Computed values

crystal  space group  functional  remark  energy of mixing from MgTe and MgSe in the F-43m structure [meV/atom]
tetragonal ordered MgTe$_{0.5}$Se$_{0.5}$  P$\bar{4}$m2  HSE06  doubtful: it includes the strain energy of another functional's geometry  21.43